First-principles data

We ran r²SCAN-L on Hf3CoPt2Ge3 (Amm2) and found that its calculated bandgap energy is 0.0 eV.
We ran HSE on the Y₆GaTe₅(010) surface (C2/m, #12) (6.4 Å film) and found that its calculated bandgap energy is 0.0 eV.